With r2SCAN, we obtain for triclinic Ba2SrAg3Cu3Si3Te12 (P1) a net magnetization of 0.00 Bohr magnetons per atom.

Calculations on tetragonal In4SnTe4 (I-4) with r2SCAN+rVV10 yield a net magnetization of 0.00 Bohr magnetons per atom.

Calculations on hexagonal CsCuTe (P6_3/mmc) with r2SCAN+rVV10 yield a net magnetization of 0.00 Bohr magnetons per atom.

Calculations on hexagonal W4Re3CN2 (P-6m2) with r2SCAN yield a net magnetization of 0.00 Bohr magnetons per atom.

Calculations on orthorhombic Mg2HgCdS4 (Pmn2_1) with r2SCAN yield a net magnetization of 0.00 Bohr magnetons per atom.

With r2SCAN+U, we obtain for orthorhombic PbCuGe2O6 (Pbca) (remark: the magnetic order is undecided) a net magnetization of 0.00 Bohr magnetons per atom.

With PBEsol, we obtain for triclinic Sr2Se7O16 (P1) a net magnetization of 0.00 Bohr magnetons per atom.

Calculations on cubic Cr3Te5 (Pm-3m) with SCAN yield a net magnetization of 1.52 Bohr magnetons per atom.